First-principles data

Crystal; Space group; Functional; Remark; Energy of mixing from Li3Bi and Li3Sb in the P63/mmc structure [meV/atom]
Li12Bi3Sb; Imm2, No. 44; HSE06; doubtful: it includes the strain energy of another functional's geometry; 0.880
Li6BiSb; C2/m; HSE06; doubtful: it includes the strain energy of another functional's geometry; 1.048